First-principles data

Compound, Symmetry, Case, Functional, Remark, Result
rhombohedral Al7P3As4, R3m, "v_Al⁰ (site 1 of 7), cell size N_atoms = 56", r2SCAN+rVV10, "doubtful: the moment doesn't fit the electron count, so bands are partly filled on this k-mesh", calculated largest eigenvalue gap in the neighborhood of the Fermi level 0.902 eV; calculated HOMO-LUMO gap 0.000 eV
layered perovskite Sr2RuO4, -, "K_Sr, 1-in-10 replacement", optB88-vdW, -, electronic DOS in a window of about ±0.4 eV centered on the Fermi energy 0.489 states/eV per atom
orthorhombic Mg8AuAl2(001) surface, Immm, 14.3 Å thick layer, HSE06 hybrid DFT, -, electron work function 4.0 eV
rhombohedral MgAg3Ga3(0001) surface, R-3, 10.4 Å thick layer, HSE06 hybrid DFT, doubtful, electronic DOS in a window of about ±0.2 eV centered on the Fermi energy 0.278 states/eV per atom
monoclinic ordered Sn0.4Ge0.6, C2, "Bi_Sn (next to 2 Ge and 2 Sn), 1-in-12 replacement", SOGGA, doubtful: it includes the strain energy of another functional's geometry, ΔE_sub 0.8 eV
rhombohedral Ti5Ta3C4, R3m, "v_Ti⁰ (site 3 of 3), cell size N_atoms = 24", TM, "doubtful: the average over energy may be far from the value at the Fermi level itself, and can even change the other way", electronic DOS in a window of about ±0.4 eV centered on the Fermi energy 0.594 states/eV per atom
triclinic Co2CuPtNi3, P-1, -, HSE06 hybrid DFT, -, electronic DOS in a window of about ±0.4 eV centered on the Fermi energy 0.296 states/eV per atom; spin polarization around the Fermi energy -30.92 %; maximum site-projected spin moment 2.204 Bohr magnetons
BaTlAs, P3m1, "(11-20) surface, 9.2 Å film", MGGAC, -, electron affinity χ 2.5 eV
monoclinic PdZrWSe6, Cm, "2D form, 1L", r2SCAN+D3(BJ), -, average nearest-neighbour interatomic distance 2.528 Å; z_max − z_min of the atomic positions 3.913 Å; unit-cell parameter a 3.397 Å; b 19.05 Å
monoclinic FePt3Au2, C2/m, -, SevenNet-l3i5 (machine-learned potential), -, Θ_D (elastic) 213.1 K
orthorhombic Sc3InTi2Zn2N2, Fmmm, -, BEEF-vdW, doubtful: the cell and its end members may not have kept one structure, formation energy referenced to the P4/mmm phases of Sc2TiZnN and In2TiZnN -0.139 meV atom⁻¹
hexagonal Nb2Co3Sn, P6_3/mmc, -, MACE-MPA-0 (machine-learned potential), without LO-TO splitting, top zone-centre optical mode 315 cm^-1